First-principles data

According to PBEsol on HSE06 geometries, a complex of B at the C position and a vacancy on the C sublattice in 4H-carborundum [No. 186] (polytype: 4H, charge: 0, electron spin: 1/2, sites: quasi-cubic C + quasi-cubic C, symmetry: ~C1) has a summed spin population Σρ(B) of 0.01 electrons, a summed spin population Σρ(C) of 0.32 electrons and a summed spin population Σρ(Si) of 0.67 electrons. According to r2SCAN+rVV10, a surface Ru atom (bonded to O and 9 Ru, and to F of the adsorbate; 1.2 Å below the adsorbate-free surface's top heavy atom; one of 3 alike) beside reacted SF4 (split into F3S (on Ru) and F (on Ru)) on Ru(0001)-p(2×2)-O (θ = 1/4, hcp sites) (adsorption density 0.99 nm⁻²) (remark: other products may be lower) has a Ru-O bond distance of 2.02 angstrom, a d_min(Ru–Ru) of 2.56 angstrom, a Ru-Ru bond length (max) of 2.86 angstrom and an interatomic distance of the Ru-F bond (substrate to adsorbate) of 2.26 angstrom.